Simulation summary

scalar-relativistic CCSD(T) predicts that an isolated pair of neutral Zr and Pt atoms (lowest electronic state found, relative to the separate atoms) (remark: not checked against measurements; lacks spin-orbit coupling, which matters here) has an interatomic potential energy U(r) at r = 1.8 Å of -0.614 eV and an interatomic potential energy U(r) at r = 2 Å of -4.133 eV.
scalar-relativistic MP2 predicts that an isolated pair of neutral K and Cr atoms (lowest electronic state found, relative to the separate atoms) (remark: not checked against measurements) has an interatomic potential energy U(r) at r = 1.1 Å of 49.98 eV, an interatomic potential energy U(r) at r = 1.2 Å of 33.52 eV, an interatomic potential energy U(r) at r = 1.3 Å of 23.12 eV, an interatomic potential energy U(r) at r = 1.4 Å of 16.13 eV, an interatomic potential energy U(r) at r = 1.5 Å of 11.26 eV and an interatomic potential energy U(r) at r = 1.6 Å of 7.984 eV.
scalar-relativistic PBE0 gives an isolated neutral Cu–I atom pair (ΔE = E_pair − ΣE_atom, lowest electronic state identified) (remark: not checked against measurements) an interatomic potential energy U(r) at r = 2.2 Å of -2.888 eV.
scalar-relativistic Hartree-Fock gives an isolated neutral Cr–Ga atom pair (ΔE = E_pair − ΣE_atom, lowest electronic state identified) (remark: not checked against measurements) an interatomic potential energy U(r) at r = 1.2 Å of 43.95 eV, an interatomic potential energy U(r) at r = 1.3 Å of 29.09 eV, an interatomic potential energy U(r) at r = 1.4 Å of 19.68 eV, an interatomic potential energy U(r) at r = 1.5 Å of 13.55 eV, an interatomic potential energy U(r) at r = 1.6 Å of 9.386 eV and an interatomic potential energy U(r) at r = 1.8 Å of 4.527 eV.
scalar-relativistic LDA predicts that an isolated pair of neutral Mn and Sn atoms (lowest electronic state found, relative to the separate atoms) (remark: not checked against measurements) has an interatomic potential energy U(r) at r = 1.3 Å of 41.81 eV, an interatomic potential energy U(r) at r = 1.4 Å of 26.71 eV, an interatomic potential energy U(r) at r = 1.5 Å of 16.60 eV, an interatomic potential energy U(r) at r = 1.6 Å of 9.879 eV, an interatomic potential energy U(r) at r = 1.8 Å of 2.426 eV and an interatomic potential energy U(r) at r = 2 Å of -0.964 eV.
scalar-relativistic PBE0 predicts that an isolated pair of neutral Ge and Lu atoms (lowest electronic state found, relative to the separate atoms) (remark: not checked against measurements) has an interatomic potential energy U(r) at r = 1.4 Å of 29.03 eV, an interatomic potential energy U(r) at r = 1.5 Å of 18.61 eV, an interatomic potential energy U(r) at r = 1.6 Å of 11.76 eV, an interatomic potential energy U(r) at r = 1.8 Å of 4.129 eV, an interatomic potential energy U(r) at r = 2 Å of 0.702 eV and an interatomic potential energy U(r) at r = 2.2 Å of -1.274 eV.
scalar-relativistic MP2 predicts that an isolated neutral Br–Os atom pair (ΔE = E_pair − ΣE_atom, lowest electronic state identified) (remark: not checked against measurements; lacks spin-orbit coupling, which matters here) has an interatomic potential energy U(r) at r = 1.1 Å of 133.9 eV, an interatomic potential energy U(r) at r = 1.2 Å of 83.50 eV, an interatomic potential energy U(r) at r = 1.3 Å of 51.89 eV, an interatomic potential energy U(r) at r = 1.4 Å of 31.81 eV, an interatomic potential energy U(r) at r = 1.5 Å of 18.99 eV and an interatomic potential energy U(r) at r = 1.6 Å of 10.71 eV.
scalar-relativistic MP2 predicts that an isolated neutral Sc–Ru atom pair (ΔE = E_pair − ΣE_atom, lowest electronic state identified) (remark: not checked against measurements) has an interatomic potential energy U(r) at r = 0.3 Å of 6408.5 eV, an interatomic potential energy U(r) at r = 0.35 Å of 4315.2 eV, an interatomic potential energy U(r) at r = 0.4 Å of 2999.1 eV, an interatomic potential energy U(r) at r = 0.45 Å of 2157.0 eV, an interatomic potential energy U(r) at r = 0.5 Å of 1588.6 eV and an interatomic potential energy U(r) at r = 0.6 Å of 908.7 eV.
scalar-relativistic ωB97M-V gives an isolated neutral N–Ag atom pair (ΔE = E_pair − ΣE_atom, lowest electronic state identified) (remark: not checked against measurements) an interatomic potential energy U(r) at r = 1.6 Å of 0.969 eV, an interatomic potential energy U(r) at r = 1.8 Å of -0.686 eV and an interatomic potential energy U(r) at r = 2 Å of -1.143 eV.
scalar-relativistic ωB97M-V predicts that an isolated neutral Ti–Y atom pair (ΔE = E_pair − ΣE_atom, lowest electronic state identified) (remark: not checked against measurements) has an interatomic potential energy U(r) at r = 1.2 Å of 51.11 eV, an interatomic potential energy U(r) at r = 1.3 Å of 32.87 eV, an interatomic potential energy U(r) at r = 1.4 Å of 20.91 eV, an interatomic potential energy U(r) at r = 1.5 Å of 12.90 eV, an interatomic potential energy U(r) at r = 1.6 Å of 7.695 eV and an interatomic potential energy U(r) at r = 1.8 Å of 2.452 eV.
scalar-relativistic PBE0 predicts that an isolated neutral Li–Pb atom pair (ΔE = E_pair − ΣE_atom, lowest electronic state identified) (remark: not checked against measurements; lacks spin-orbit coupling, which matters here) has an interatomic potential energy U(r) at r = 1.3 Å of 13.10 eV, an interatomic potential energy U(r) at r = 1.4 Å of 9.093 eV, an interatomic potential energy U(r) at r = 1.5 Å of 6.243 eV, an interatomic potential energy U(r) at r = 1.6 Å of 4.048 eV, an interatomic potential energy U(r) at r = 1.8 Å of 1.256 eV and an interatomic potential energy U(r) at r = 2 Å of -0.221 eV.
scalar-relativistic PBE0 predicts that an isolated pair of neutral Sc and Se atoms (lowest electronic state found, relative to the separate atoms) (remark: not checked against measurements) has an interatomic potential energy U(r) at r = 2 Å of -3.457 eV.
scalar-relativistic LDA gives an isolated neutral Na–Pt atom pair (ΔE = E_pair − ΣE_atom, lowest electronic state identified) (remark: not checked against measurements; lacks spin-orbit coupling, which matters here) an interatomic potential energy U(r) at r = 0.9 Å of 154.4 eV, an interatomic potential energy U(r) at r = 1 Å of 96.26 eV, an interatomic potential energy U(r) at r = 1.1 Å of 60.14 eV, an interatomic potential energy U(r) at r = 1.2 Å of 37.43 eV, an interatomic potential energy U(r) at r = 1.3 Å of 22.94 eV and an interatomic potential energy U(r) at r = 1.4 Å of 13.82 eV.
scalar-relativistic LDA predicts that an isolated neutral Nb–Hf atom pair (ΔE = E_pair − ΣE_atom, lowest electronic state identified) (remark: not checked against measurements) has an interatomic potential energy U(r) at r = 0.35 Å of 9895.7 eV, an interatomic potential energy U(r) at r = 0.4 Å of 6777.0 eV, an interatomic potential energy U(r) at r = 0.45 Å of 4755.7 eV, an interatomic potential energy U(r) at r = 0.5 Å of 3354.0 eV, an interatomic potential energy U(r) at r = 0.6 Å of 1747.8 eV and an interatomic potential energy U(r) at r = 0.7 Å of 986.5 eV.
scalar-relativistic Hartree-Fock predicts that an isolated neutral P–Sr atom pair (ΔE = E_pair − ΣE_atom, lowest electronic state identified) (remark: not checked against measurements) has an interatomic potential energy U(r) at r = 1.8 Å of 6.998 eV, an interatomic potential energy U(r) at r = 2 Å of 3.610 eV, an interatomic potential energy U(r) at r = 2.2 Å of 1.771 eV and an interatomic potential energy U(r) at r = 2.4 Å of 0.438 eV.
scalar-relativistic PBE0 gives an isolated pair of neutral V and Lu atoms (lowest electronic state found, relative to the separate atoms) (remark: not checked against measurements) an interatomic potential energy U(r) at r = 2.2 Å of -0.896 eV.